A Pt substitutional on Ni (Pt_Ni) in tetragonal Ru3NiAl4 intermetallic [I4/mmm] (1/4 substitution) was studied in DFT-PBEsol, where its substitution energy equals -0.99 eV.
Al substituting for Hf in 1T-HfTe2 [P-3m1] (1 in 9) was studied in OFR2 (remark: doubtful: it includes the strain energy of another functional's geometry), where its substitution energy equals 2.04 eV.
Within DFT-r2SCAN, a Sb substitutional on Se (Sb_Se) (site 4 of 4) in monoclinic Mg3Pb4S3Se4 [Cm] (1/12 substitution) is found to have a substitution energy of 2.51 eV.
An Al substitutional on In (Al_In) in cubic Ag4InBi intermetallic [F-43m] (1/4 substitution) was studied in optB88-vdW (remark: doubtful: it includes the strain energy of another functional's geometry), where its substitution energy equals 0.49 eV.
A Ga substitutional on Sn (Ga_Sn) in monoclinic Au7AgIn2Sn2 intermetallic [C2/m] (1/4 substitution) was studied in DFT-PBEsol, where its substitution energy equals 0.29 eV.
Within MS0, an As substitutional on O (As_O) (6-fold site) in antiferrodistortive SrTiO3 (1/24 substitution) (remark: doubtful: it includes the strain energy of another functional's geometry) is found to have a substitution energy of 9.10 eV.
Within DFT-r2SCAN, a Zn substitutional on Li (Zn_Li) in rhombohedral ordered K2.5Li0.5Sb [R-3m] (1/4 substitution) (remark: doubtful) is found to have a substitution energy of 1.10 eV.
Within DFT-HSE06, a Mg substitutional on Al (Mg_Al) in purple gold (AuAl2) (1/32 substitution) (remark: doubtful) is found to have a substitution energy of 0.11 eV.
Within PET-OMat-S+D3(BJ) (machine-learned potential), rubidium on the potassium site (9-fold site) in trigonal KInBr3 [No. 147] (on 1 of 8 sublattice sites) is found to have a substitution energy of -0.07 eV.
Within rev-vdW-DF2, Al substituting for Sn in fluorite-type PtSn2 [Fm-3m] (1 in 16) (remark: doubtful: it includes the strain energy of another functional's geometry) is found to have a substitution energy of -0.67 eV.
A Se substitutional on Sc (Se_Sc) in wolframite-type ScTaO4 [P2/c] (1/4 substitution) was studied in r2SCAN+D3(BJ), where its substitution energy equals 10.93 eV.
Pb substituting for In in Ag5In [P-62m] (1 in 6) was studied in vdW-DF2 (remark: doubtful: it includes the strain energy of another functional's geometry), where its substitution energy equals 0.33 eV.
Sb substituting for Si in MoNi2Si2 [P4/mbm] (1 in 12) was studied in DFT-r2SCAN, where its substitution energy equals 2.66 eV.
Within SevenNet-0 (machine-learned potential), Sc substituting for Ti in TiWCo4 [P-6m2] (1 in 6) is found to have a substitution energy of 0.29 eV.
A Sn substitutional on Sb (Sn_Sb) (site 1 of 3) in orthorhombic GaAl5As3Sb3 [Pmm2] (1/6 substitution) was studied in DFT (LDA) (remark: doubtful: it includes the strain energy of another functional's geometry), where its substitution energy equals 0.97 eV.
A Fe substitutional on Cr (Fe_Cr) in tetragonal CrMnPd6 intermetallic [P4/mmm] (1/4 substitution) was studied in DFT-PBEsol, where its substitution energy equals -0.20 eV.